Simulation summary

crystal; symmetry; system; theory; remark; highest Γ-point phonon frequency [cm⁻¹]
Sr2CuO4; I4/mmm, #139; at 4 GPa; DFT (PBEsol); without LO-TO splitting; 601